PbCdO$_{3}$·H$_{2}$O (#38) was studied in DFT-r2SCAN, where its shear modulus equals 35 GPa and its elastic modulus equals 92 GPa.
Th$_{2}$CBr (#166) was studied in r2SCAN+rVV10, where its E$_{form}$ equals -1.0 eV atom⁻¹.
Rh$_{2}$CoGa (#225) was studied in DFT-r2SCAN, where its E$_{form}$ equals -0.4 eV atom⁻¹.
Within r2SCAN+rVV10, InAsTe3 (P21/m) is found to have a mass per unit volume of 6.32 g/cm^3, an energy relative to the most stable decomposition products of 25 meV per atom and an E$_{coh}$ per atom of 2.84 eV atom⁻¹.
Mg4W3TeO16 (C2) was studied in DFT-HSE06, where its computed band gap E$_{g}$ equals 4.6 eV.
Within DFT-r2SCAN, Co$_{2}$RuAl$_{3}$ (#164) is found to have a computed band gap E$_{g}$ of 0.0 eV.
Within RPA, on RPBE's structures, LaPd$_{3}$Au$_{2}$(10$\bar{1}$1) (#191) is found to have an adsorption energy ΔE$_{ads}$ of H at the random-phase approximation (RPA) level of -0.52 eV, a RPA adsorption energy of CO of -1.13 eV and an E$_{ads}$(H) − E$_{ads}$(CO) (RPA) of 0.61 eV.
γ-Si$_{3}$N$_{4}$ (#227) was studied in DD-r2SCANH, where its computed band gap E$_{g}$ equals 5.6 eV. When Si3N4 (Fd-3m) is measured, the band gap is 4.8 eV (c (cubic)).
Within DFT-r2SCAN, ThCu$_{2}$Zn$_{9}$ (#141) is found to have a shear modulus of 73 GPa and an elastic modulus of 179 GPa.
Within r2SCAN+U, Na7Ca3Mo6O25 (P-6) (remark: the magnetic order is undecided) is found to have a highest magnetic moment on any atom of 0.90 μB, a spontaneous magnetization of 0.02 T and an energy of the lowest non-ferromagnetic order relative to the ferromagnetic state of 0.0 meV per magnetic atom.
Within r2SCAN+rVV10, EuBi$_{17}$Sb$_{6}$Se$_{35}$Br (#6) is found to have a computed band gap E$_{g}$ of 0.0 eV.
HfCuAu(110) (#129) was studied in DFT-r2SCAN, where its E$_{vac}$ − E$_{F}$ equals 4.4 eV.